gaseous NiPr2, name: diisopropylaminyl radical | ωB97X-D3(BJ) | shortest C-H bond length 1.101 Å | longest C-H bond length 1.110 Å | shortest C-C bond length 1.527 Å | longest C-C bond length 1.538 Å | C-N bond length 1.449 Å
neutral hydrolysis of the Si–C bond of the SiC or SiCO model cluster Si(OH)3-C(SiH3)3 in water, 3 further explicit waters, in pure water, direct path with no adduct | PBE0-D3(BJ)/SMD//B3LYP-D4 (remark: this method missed its lab check) | Gibbs energy barrier at 25 °C (largest rise from the reactants or any minimum reached first) 117.8 kJ/mol | log10 of the Eyring rate per bond in s⁻¹ (25 °C, in pure water) -7.8